Simulation summary

Within PBEsol, boundary diffusion of Mo in fcc Rh along the Σ11 (113)[1-10] symmetric tilt boundary (remark: the same calculation in r2SCAN missed its lab check) is found to have an E_seg relative to the most stable bulk Rh site (negative = bound) of -0.01 eV.